{"formula": "ferroelectric orthorhombic hafnium(IV) oxide", "case": "Y at the Hf position neighboring C at the O position (Y(Hf)–C(O)), defect charge +1, O site with CN = 3, C1 point symmetry", "xc": "PBEsol at r²SCAN's lattice", "mean C–O distance (defect C to 2 O neighbours) [Å]": 1.501}
{"formula": "4H-carborundum", "sg": "No. 186", "case": "H interstitial neighboring Ti at the Si position (H(i)–Ti(Si)), 4H polytype, charge 0, spin 1/2, on the quasi-cubic site of Si, about Cs symmetry, nucleus: Ti with 1 H at 1.78 Å and 5 C at 1.98 to 2.55 Å, part of the defect and with the most spin", "xc": "HSE", "remark": "transition-metal guests' couplings missed their lab check; this charge is never the stable one; much of the isotropic part may be the PAW potential's error; the orbital term is left out, and may be large", "isotropic HFCC of titanium-47 [MHz]": 37.1}
{"formula": "AlBr2I on the Al-terminated (110) surface of D0₂₃ ZrAl3", "xc": "detailed balance with unit sticking on optB88-vdW//rev-vdW-DF2", "remark": "the same calculation in rev-vdW-DF2 missed its lab check on binding energies", "log10 k_des (s⁻¹) at 200 °C": -7.9, "log10 k_des (s⁻¹) at 300 °C": -3.5, "log10 k_des (s⁻¹) at 400 °C": -0.5}
{"formula": "gas-phase conversion of SiH2I2 to SiH2INHC(CH3)3 via protonolysis by (CH3)3CNH2 with release of HI", "xc": "transition-state theory with Eckart tunneling on ωB97M-V//ωB97X-D3(BJ)", "remark": "this method missed its lab check on rates", "log10 k_HPL at 100 °C (k in cm³/molecule/s)": -15.6, "log10 k_HPL at 200 °C (k in cm³/molecule/s)": -15.6, "log10 k_HPL at 300 °C (k in cm³/molecule/s)": -15.6, "log10 k_HPL at 400 °C (k in cm³/molecule/s)": -15.5}
{"formula": "an isolated pair of neutral Lu and Hg atoms", "case": "lowest electronic state found, classical scattering by the repulsive part of the potential, by centre-of-mass energy", "xc": "scalar-relativistic MP2", "remark": "not checked against measurements", "diffusion cross section at 100 eV [Å²]": 5.58, "diffusion cross section at 300 eV [Å²]": 3.66}
{"formula": "gas-phase oxygen transfer Pt(acac)2 + N2O → PtO(acac)2 + N2", "case": "acac: acetylacetonate", "xc": "ωB97M-V//ωB97X-D3(BJ)", "remark": "this method missed its lab check on transition metals' reaction enthalpies", "ΔH of reaction at 298 K [kJ mol⁻¹]": 75.8, "ΔrG(100 °C, 1 bar) [kJ mol⁻¹]": 73.3, "ΔrG(200 °C, 1 bar) [kJ mol⁻¹]": 72.7, "ΔrG(300 °C, 1 bar) [kJ mol⁻¹]": 72.0, "ΔrG(400 °C, 1 bar) [kJ mol⁻¹]": 71.3}
{"formula": "(Li, Hf)-codoped w-GaN with Li on 4.17% and Hf on 8.33% of cation sites", "case": "stress-free, single Ga42Hf4Li2N48 special quasirandom structure, lowest-barrier path found without constraints for polarization reversal in 48 formula units", "xc": "r²SCAN", "remark": "not checked against measurements", "transition-state energy for polarization switching, relative to the initial polar state [meV per formula unit]": 90.2}
{"formula": "N dangling bond (backed by three Ga) near the interface of Al2SiO5 on GaN(0001)", "case": "1.1 Å into the GaN from interface 2, the N face, (000-1), of GaN against Al2SiO5, total charge +1, reaction: among the atoms of N-H + H on an anion, a step that breaks N-H and O-H and forms N-H and O-H", "xc": "HISS", "remark": "one path at one site in one model; not checked against measurements", "E_final − [E(isolated DB⁰) + E(H2, gas) + E(h⁺ at GaN VBM)] [eV]": -4.70}
{"formula": "boron adatom on nickel (111)", "xc": "RPBE", "nearest Ni neighbor distance in the transition-state geometry of the most favorable hop [Å]": 1.82, "vertical distance above the clean surface's outermost atom at the saddle of the minimum-barrier hop [Å]": 1.05, "q_Bader at the saddle point of the easiest hop [e]": 0.02, "abs(ms) of the adatom from Hirshfeld partitioning, saddle point of the lowest-barrier hop [μB]": 0.04}
{"formula": "low quartz (silicon(IV) oxide)", "case": "K interstitial neighboring Mg at the Si position (K(i)–Mg(Si)), charge 0, spin 1/2, about C1 symmetry, nucleus: O with 2 Si at 1.62 Å, 2.54 Å from the atom with the most spin", "xc": "DD-PBE0 on HSE06 geometries", "remark": "HSE06, which gave the structure, may spread the hole too far", "isotropic hyperfine interaction with the oxygen-17 nucleus [MHz]": -8.90, "¹⁷O anisotropic HFCC A_aniso (A∥ = A_iso + 2A_aniso) [MHz]": -6.69, "oxygen-17 quadrupole coupling constant (QCC) [MHz]": -5.23, "integrated spin magnetization in the atom's Voronoi volume [electrons]": 0.033}
{"formula": "Mg3CdTe4", "sg": "P-43m", "case": "Ir on Cd's site, an ordered alloy", "xc": "r²SCAN+rVV10 with HSE06 band edges", "zero-phonon energy for electron capture at a centre of charge +1 [eV]": 1.95, "lattice relaxation energy for electron capture by the +1 charge state [eV]": 0.38, "average phonon energy ⟨ħω⟩ for electron trapping at a defect of charge +1 [meV]": 21, "lower-bound estimate of the Huang–Rhys parameter S for electron trapping in charge state +1": 18.0, "classical electron capture barrier for charge state +1 [eV]": 1.62, "300 K emission peak width (FWHM) for capture of a CBM electron by the +1 charge state [eV]": 0.34}
{"formula": "cubic scandium(III) nitride", "sg": "No. 225", "case": "under (111)[11-2] shear, all other stress components relaxed", "xc": "r²SCAN", "remark": "past the first instability in r2SCAN", "relative volume change at 52.5% shear strain [%]": 28.6}